First-principles data

## gas-phase dissociative electron attachment e⁻ + TiCl3(OtBu) → TiCl3 + OtBu⁻
r2SCAN-D4//ωB97X-D3(BJ) results
remark: not checked against measurements
thermochemical threshold energy at 0 K: 2.65 eV

## gas-phase reaction e + IrCl → Cl⁺ + Ir + 2e
CCSD(T)//ωB97X-D3(BJ) results
remark: not checked against measurements
thermochemical threshold energy at 0 K: 16.35 eV

## process RhCl3(g) + e⁻ → RhCl2(g) + Cl⁺(g) + 2e⁻
ωB97M-V//ωB97X-D3(BJ) results
remark: not checked against measurements; a ground state's spin is unsure
thermochemical threshold energy at 0 K: 14.93 eV

## the gas-phase dissociative ionization e⁻ + AlMe(NH3) → Al(NH3) + CH3⁺ + 2 e⁻
r2SCAN-D4//ωB97X-D3(BJ) results
remark: not checked against measurements; a structure keeps a stray imaginary mode
thermochemical threshold energy at 0 K: 12.88 eV